orthorhombic erbium copper sulfide ErCuS2 (Pnma, No. 62) was studied in r²SCAN, where its specific isochoric heat capacity cv at T = 298 K equals 0.314 kJ/(kg K). Within r2SCAN with spin–orbit coupling, holes in triclinic rubidium niobium oxide RbNbO3 (P-1, No. 2) (remark: The holes are so heavy that they may hop rather than move in bands, which the calculation assumes) is found to have a thermoelectric power (TEP) at 600 K with doping of 1e+18 per cubic centimetre of 738 μV/K, a thermoelectric power (TEP) at 600 K with doping of 1e+19 per cubic centimetre of 540 μV/K, a thermoelectric power (TEP) at 600 K with doping of 1e+20 per cubic centimetre of 341 μV/K and a thermoelectric power (TEP) at 600 K with doping of 1e+21 per cubic centimetre of 141 μV/K. orthorhombic manganese indium zirconium fluoride MnInZrF7 (Cmcm, No. 63) was studied in r2SCAN+U (remark: has imaginary modes; without LO-TO splitting), where its highest-frequency Γ mode without LO–TO splitting equals 585 1/cm. Within r²SCAN, orthorhombic barium aluminum oxide Ba3AlO4 (Pnma, No. 62) (evaluated at temperature T = 300 K) is found to have a lattice thermal conductivity along the a axis within a single 100 nm grain of 1.2 W/m-K, a lattice thermal conductivity κL of an individual 100 nm crystallite along the b axis of 1.3 W/m-K and a c-axis lattice thermal conductivity of a single 100 nm grain of 1.1 W/m-K. orthorhombic praseodymium scandium oxide PrScO3 (Pnma, No. 62) was studied in r²SCAN, where its percentage lattice strain Δa/a at 1% volume dilatation equals 0.33, its relative change in lattice constant b (%) for a volume expansion of 1% equals 0.37 and its per cent change in c-axis length for a unit-cell volume change of 1 per cent equals 0.29. Within r2SCAN with spin–orbit coupling, trigonal As2Se3 (P-3m1, No. 164) (remark: The undoped crystal's own electrons and holes change the coefficient by 10 μV/K or more up to 10¹⁸ per cm³ at 600 K and up to 10¹⁹ at 900 K, and the second set's often at heavier doping and lower temperature too. Those values, of which some even have their sign reversed, hang on the gap, and on giving electrons and holes the same relaxation time. r2SCAN usually makes a gap too narrow. HSE06 gives these bands a gap of 0.83 eV) is found to have an undoped Seebeck coefficient at 600 K in the density-of-states scattering model of -471 μV/K and an undoped Seebeck coefficient at 900 K in the density-of-states scattering model of -308 μV/K. Within r2SCAN+U, CaFeSbO5 (C2/c) (remark: without LO-TO splitting) is found to have a highest-frequency Γ mode without LO–TO splitting of 817 1/cm. Within r2SCAN+U, rhombohedral nickel iron rhodium oxide Ni2FeRhO6 (R3, No. 146) (evaluated at temperature T = 600 K) is found to have a median mean free path (MFP) of heat-conducting phonons of 22 nm, a median group velocity of heat-carrying phonons of 3.6 km/s and a median lifetime of heat-carrying phonons of 4.7 ps.